{"formula": "trigonal MnGa2GeTe5", "sg": "P3m1", "xc": "DFT (PBEsol)", "remark": "doubtful: it includes the strain energy of another functional's geometry", "energy of formation [eV/atom]": -0.1}
{"formula": "HgAuAlO4", "sg": "R3m", "xc": "PBEsol+D3(BJ)", "remark": "doubtful: it includes the strain energy of another functional's geometry", "energy of formation [eV/atom]": -1.0}
{"formula": "trigonal yttrium scandium aluminum nitride YSc3Al2N6", "sg": "P3m1", "case": "ordering with P3m1 symmetry, 8% of pairs unlike", "xc": "PET-OMAD-S (machine-learned potential)", "energy of formation [eV/atom]": -1.7}
{"formula": "tetragonal thorium ruthenium germanide ThRu2Ge2", "sg": "I4/mmm", "xc": "DFT-LDA", "energy of formation [eV/atom]": -0.7}
{"formula": "rhombohedral copper lead phosphide Cu4PbP10", "sg": "R3m", "xc": "PBEsol+D3(BJ)", "remark": "doubtful: it includes the strain energy of another functional's geometry", "energy of formation [eV/atom]": -0.1}
{"formula": "monoclinic BiSbSe3", "sg": "C2/m", "xc": "MACE-MPA-0 (machine-learned potential)", "remark": "doubtful: it includes the strain energy of another functional's geometry", "energy of formation [eV/atom]": -0.2}
{"formula": "IrCoSi2", "sg": "Pmn21", "xc": "DFT (PBE)", "energy of formation [eV/atom]": -0.6}
{"formula": "rhombohedral Ti3TaCo8 intermetallic", "sg": "R3m", "xc": "MS2", "remark": "doubtful: it includes the strain energy of another functional's geometry", "energy of formation [eV/atom]": -0.3}
{"formula": "tetragonal tantalum niobium oxide TaNbO5", "sg": "I4mm", "xc": "DFT-LDA", "remark": "doubtful: it includes the strain energy of another functional's geometry", "energy of formation [eV/atom]": -2.9}
{"formula": "monoclinic Hf3GeSi2N8", "sg": "Pm", "xc": "DFT (PBEsol)", "remark": "doubtful", "energy of formation [eV/atom]": -1.1}
{"formula": "monoclinic palladium mercury phosphide PdHgP4", "sg": "Pc", "xc": "DFT (r2SCAN)", "remark": "doubtful: it includes the strain energy of another functional's geometry", "energy of formation [eV/atom]": -0.1}
{"formula": "monoclinic Al4Ga4As7Sb", "sg": "Pm", "xc": "PET-MAD-S 1.6 (machine-learned potential)", "energy of formation [eV/atom]": -0.5}